BaGe2P2 [P42mc] was studied in r²SCAN, where its largest longitudinal piezoelectric stress constant equals 0.04 C m⁻², its effective d_33 along the optimum direction equals 0.6 pC/N, its maximum shear piezoelectric charge constant equals 1.8 pC/N, its hydrostatic d coefficient magnitude equals 0.2 pC/N, its largest longitudinal open-circuit electric field per unit uniaxial stress equals 3.9 mV m/N and its highest thickness coupling coefficient k_t² equals 0.0 %. Within r²SCAN, MgGeN2 [I-42d, no. 122] is found to have a largest longitudinal piezoelectric stress constant of 0.71 C m⁻², an effective d_33 along the optimum direction of 2.8 pC/N, a maximum shear piezoelectric charge constant of 8.1 pC/N, a hydrostatic d coefficient magnitude of 0.0 pC/N, a largest longitudinal open-circuit electric field per unit uniaxial stress of 35.1 mV m/N and a highest thickness coupling coefficient k_t² of 1.9 %. BiCd2O2(AsO4) [Cmc21, no. 36] was studied in r²SCAN, where its largest longitudinal piezoelectric stress constant equals 0.12 C m⁻², its effective d_33 along the optimum direction equals 4.7 pC/N, its maximum shear piezoelectric charge constant equals 14.3 pC/N, its hydrostatic d coefficient magnitude equals 11.0 pC/N, its largest longitudinal open-circuit electric field per unit uniaxial stress equals 28.2 mV m/N and its highest thickness coupling coefficient k_t² equals 0.2 %. Sr(OH)2·H2O [Pmc21, no. 26] was studied in r2SCAN+rVV10 and r2SCAN, where its largest longitudinal piezoelectric stress constant equals 0.20 C m⁻², its effective d_33 along the optimum direction equals 6.8 pC/N, its maximum shear piezoelectric charge constant equals 16.0 pC/N, its hydrostatic d coefficient magnitude equals 1.0 pC/N, its largest longitudinal open-circuit electric field per unit uniaxial stress equals 110 mV m/N and its highest thickness coupling coefficient k_t² equals 0.9 %. Nb2Ir2InSb [I-42d, no. 122] was studied in r²SCAN, where its largest longitudinal piezoelectric stress constant equals 1.14 C m⁻², its effective d_33 along the optimum direction equals 7.3 pC/N, its maximum shear piezoelectric charge constant equals 12.9 pC/N, its hydrostatic d coefficient magnitude equals 0.0 pC/N, its largest longitudinal open-circuit electric field per unit uniaxial stress equals 25.6 mV m/N and its highest thickness coupling coefficient k_t² equals 1.6 %. Within r²SCAN, ordered Ba0.5Sr1.5Sn [Pmc21, no. 26] is found to have a largest longitudinal piezoelectric stress constant of 0.16 C m⁻², an effective d_33 along the optimum direction of 5.2 pC/N, a maximum shear piezoelectric charge constant of 8.3 pC/N, a hydrostatic d coefficient magnitude of 1.5 pC/N, a largest longitudinal open-circuit electric field per unit uniaxial stress of 22.1 mV m/N and a highest thickness coupling coefficient k_t² of 0.2 %. BaVOF4 [Fdd2, no. 43] was studied in r2SCAN+U and HSE06, where its largest longitudinal piezoelectric stress constant equals 0.71 C m⁻², its effective d_33 along the optimum direction equals 8.6 pC/N, its maximum shear piezoelectric charge constant equals 12.6 pC/N, its hydrostatic d coefficient magnitude equals 6.0 pC/N, its largest longitudinal open-circuit electric field per unit uniaxial stress equals 94.0 mV m/N and its highest thickness coupling coefficient k_t² equals 5.5 %. Within r²SCAN, Ba2RuO5 [I4mm, no. 107] is found to have a largest longitudinal piezoelectric stress constant of 1.11 C m⁻², an effective d_33 along the optimum direction of 15.4 pC/N, a maximum shear piezoelectric charge constant of 12.6 pC/N, a hydrostatic d coefficient magnitude of 14.8 pC/N, a largest longitudinal open-circuit electric field per unit uniaxial stress of 117 mV m/N and a highest thickness coupling coefficient k_t² of 12.8 %. BaCaZnSb2 [Cmc21, no. 36] was studied in r2SCAN+rVV10 and r2SCAN, where its largest longitudinal piezoelectric stress constant equals 0.77 C m⁻², its effective d_33 along the optimum direction equals 16.5 pC/N, its maximum shear piezoelectric charge constant equals 23.1 pC/N, its hydrostatic d coefficient magnitude equals 3.7 pC/N, its largest longitudinal open-circuit electric field per unit uniaxial stress equals 87.9 mV m/N and its highest thickness coupling coefficient k_t² equals 5.4 %. BGO (Bi4Ge3O12) was studied in r²SCAN, where its largest longitudinal piezoelectric stress constant equals 0.04 C m⁻², its effective d_33 along the optimum direction equals 0.4 pC/N, its maximum shear piezoelectric charge constant equals 0.8 pC/N, its hydrostatic d coefficient magnitude equals 0.0 pC/N, its largest longitudinal open-circuit electric field per unit uniaxial stress equals 3.2 mV m/N and its highest thickness coupling coefficient k_t² equals 0.0 %. Within r²SCAN, La3CuGeS7 [P63, no. 173] is found to have a largest longitudinal piezoelectric stress constant of 0.67 C m⁻², an effective d_33 along the optimum direction of 14.1 pC/N, a maximum shear piezoelectric charge constant of 17.4 pC/N, a hydrostatic d coefficient magnitude of 0.1 pC/N, a largest longitudinal open-circuit electric field per unit uniaxial stress of 85.1 mV m/N and a highest thickness coupling coefficient k_t² of 3.1 %. Within r²SCAN, Na6ZnS4 [P63mc] is found to have a largest longitudinal piezoelectric stress constant of 0.44 C m⁻², an effective d_33 along the optimum direction of 11.7 pC/N, a maximum shear piezoelectric charge constant of 13.8 pC/N, a hydrostatic d coefficient magnitude of 2.6 pC/N, a largest longitudinal open-circuit electric field per unit uniaxial stress of 148 mV m/N and a highest thickness coupling coefficient k_t² of 4.7 %.